Computed values

Ti3VC2Sb2 in P3m1
functional: r2SCAN
E_f: -0.68 eV atom⁻¹

antimony(III) sulfide in Pnma
functional: HSE06+D3
E_f: -0.30 eV atom⁻¹
observed: formation enthalpy = -36 kcal/mol (298 K)

La4Rh3 in I-43d
functional: r2SCAN+rVV10
E_f: -0.71 eV atom⁻¹

Li2MgIn in Fm-3m
functional: r2SCAN
E_f: -0.27 eV atom⁻¹